First-principles data

Q: What does DFT (r2SCAN) give for Al1 N1 O1 Zn1 (#156)?
A: The magnetic moment is 0.00 Bohr magnetons per atom.

Task: estimate the DFT (r2SCAN) result for InGaTeO6 (P321).
Answer: magnetic moment 0.00 Bohr magnetons per atom

Task: estimate the r2SCAN0 result for F5 Ga1 Mg1 (#20).
Answer: magnetic moment 0.00 Bohr magnetons per atom

Task: estimate the DFT (r2SCAN) result for Mo1 Nb2 Os1 (#216).
Answer: magnetic moment 0.00 Bohr magnetons per atom

Task: estimate the PBE0 result for Ba1 Hf15 O31 (#1).
Answer: magnetic moment 0.00 Bohr magnetons per atom

Q: What does DFT (r2SCAN) give for Co1 F6 Mg1 (#148)?
A: The magnetic moment is 0.00 Bohr magnetons per atom.

Q: What does r2SCAN+rVV10 give for Al1 K1 Te2 (#140)?
A: The magnetic moment is 0.00 Bohr magnetons per atom.

Task: estimate the DFT (r2SCAN) result for Sr10MnRu4O20 (I4/mmm) (remark: the magnetic order is undecided).
Answer: magnetic moment 0.00 Bohr magnetons per atom

Q: What does DFT (r2SCAN) give for Al2 N1 Ta3 (#213)?
A: The magnetic moment is 0.00 Bohr magnetons per atom.

Q: What does DFT (r2SCAN) give for In2 Mg3 S6 (#146)?
A: The magnetic moment is 0.00 Bohr magnetons per atom.

Task: estimate the DFT (r2SCAN) result for barium bromate (Ba(BrO3)2) (#43).
Answer: magnetic moment 0.00 Bohr magnetons per atom

Q: What does r2SCAN+D4 give for 1T-zirconium disulfide (#164)?
A: The magnetic moment is 0.00 Bohr magnetons per atom.

Task: estimate the DFT (r2SCAN) result for Ni3ZnSi2 (P1).
Answer: magnetic moment 0.00 Bohr magnetons per atom

Q: What does DFT (r2SCAN) give for SrIrSnH2 (P63/mmc)?
A: The magnetic moment is 0.00 Bohr magnetons per atom.

Task: estimate the PBE0 result for thallium tetrafluoroaluminate (TlAlF4) (#15).
Answer: magnetic moment 0.00 Bohr magnetons per atom

Task: estimate the DFT (r2SCAN) result for RaMn2P2 (I4/mmm).
Answer: magnetic moment 0.00 Bohr magnetons per atom

Q: What does r2SCAN+U give for Ba4 Fe1 O8 Ta1 (#65)?
A: The magnetic moment is 0.00 Bohr magnetons per atom.

Task: estimate the hybrid DFT (HSE06) result for Al1 F1 O4 Sr3 (#140).
Answer: magnetic moment 0.00 Bohr magnetons per atom

Q: What does optB86b-vdW give for Cu2HgSnSe2S2 (C2)?
A: The magnetic moment is 0.00 Bohr magnetons per atom.

Task: estimate the r2SCAN+D4 result for joséite-B (Bi4Te2S).
Answer: magnetic moment 0.00 Bohr magnetons per atom

Q: What does DFT (r2SCAN) give for Al1 Ca2 Cu3 Ge4 (#115)?
A: The magnetic moment is 0.00 Bohr magnetons per atom.

Q: What does r2SCAN+rVV10 give for NaBi (P4/mmm)?
A: The magnetic moment is 0.00 Bohr magnetons per atom.

Q: What does hybrid DFT (HSE06) give for γ-tellurium dioxide (#19)?
A: The magnetic moment is 0.00 Bohr magnetons per atom.

Task: estimate the HSE06+D3 result for Ge1 Sc1 Te4 (#36).
Answer: magnetic moment 0.00 Bohr magnetons per atom